With PET-OMAD-S (machine-learned potential), we obtain for the neutral platinum vacancy (VPt) (site 3 of 4) in Mg2RuPt9 (#123) (24-atom cell, μi = μi(pure element)) a defect formation enthalpy ΔHf of 1.65 eV.

Calculations on neutral interstitial potassium (K_i) in WAs2 (#12) (in the arsenic-rich limit, using a cell of 36 atoms) with SevenNet-l3i5 (machine-learned potential) yield a defect formation enthalpy ΔHf of 5.69 eV.

Calculations on neutral interstitial fluorine (F_i) in CaLa2CoO6 (#148) (30-atom cell, μi = μi(pure element)) with r²SCAN+rVV10 (remark: doubtful: it includes the strain energy of another functional's geometry) yield a defect formation enthalpy ΔHf of -1.02 eV.

With r²SCAN+D3(BJ)-ATM, we obtain for neutral interstitial hydrogen (H_i) in Ge9Si (#82) (in the silicon-rich limit, using a cell of 40 atoms) (remark: doubtful) a defect formation enthalpy ΔHf of 1.63 eV.

With hybrid DFT (HSE06), we obtain for a neutral platinum-on-aluminum antisite defect (PtAl) in PtAl4Si (#123) (24-atom cell, μi = μi(pure element)) (remark: doubtful: it includes the strain energy of another functional's geometry) a defect formation enthalpy ΔHf of -0.65 eV.

Calculations on the neutral gold vacancy (VAu) (14-fold site) in Ti3Au4 (#139) (in the gold-rich limit, using a cell of 35 atoms) with DFT-PBEsol yield a defect formation enthalpy ΔHf of 2.05 eV.

Calculations on the neutral carbon vacancy (VC) (site 1 of 2) in Hf8C3N3S2 (#164) (48-atom cell, μi = μi(pure element)) with DFT (r2SCAN) (remark: doubtful) yield a defect formation enthalpy ΔHf of 1.72 eV.

With HSE06+D3(BJ), we obtain for the neutral iodine vacancy (VI) (next to 2 Zn) in CdZnI4 (#115) (24-atom cell, μi = μi(pure element)) (remark: doubtful: it includes the strain energy of another functional's geometry) a defect formation enthalpy ΔHf of 3.81 eV.